monoclinic HfO2 (space group P21/c), Lu on Hf's site next to Si on Hf's site; PBE0; (-/0) defect level above the top of the valence band: 1.36 eV
La3AgO6 (space group P2/m), Mg on La's site, site 2n at 0.39 0.5 0.23; r2SCAN with HSE06 band edges; (+/2+) defect level above the top of the valence band: 0.92 eV; (+/2+) defect level below the bottom of the conduction band: 1.55 eV; (-/+) defect level above the top of the valence band: 1.08 eV; (-/+) defect level below the bottom of the conduction band: 1.39 eV